crystal & symmetry & theory & HSE06 electron DOS mass [m_0] \\
\hline
HgSiF6 & Fm-3m & HSE06 with spin-orbit coupling where it matters, at 300 K & 0.59 \\
Li3YP2 & P-3m1 & HSE06 with spin-orbit coupling where it matters, at 300 K & 0.91 \\